Calculated properties

Crystal; Symmetry; Method; Result
sodium silver europium fluoride (NaAg2EuF8); I422; r²SCAN shifted to the HSE06 gap; "ordinary-ray index of refraction at a wavelength of 589 nm 1.65; refractive index along the c axis at 589 nm 1.75"
C18H12BrN5O; P-1; r²SCAN+rVV10 shifted to the HSE06 gap; "RI at 589 nm (vibration direction 23° from b) 1.80; real part of the refractive index at 589 nm with the electric field 31° off the a axis 1.87; refractive index (589 nm, 19° from c) 1.95"